DFT results

formula & case & theory & remark & lowest single-hop vacancy migration barrier, charge +2 [eV] \\
\hline
oxygen vacancy, amorphous InGaZnO4, 270 K/ps cooling & averaged across sites & DD-PBE0 & a learned potential made the glass; not checked against measurements & 0.68 \\